Simulation summary

LAK on r2SCAN geometries gives an O atom (bonded to 3 Ga at 1.88 to 1.94 Å) in InGaZnO₄ with an amorphous structure (defect-free, quenched sample 7) (remark: such values missed their lab check; a learned potential made the glass) a ¹⁷O quadrupolar coupling constant C_Q of 5.80 MHz.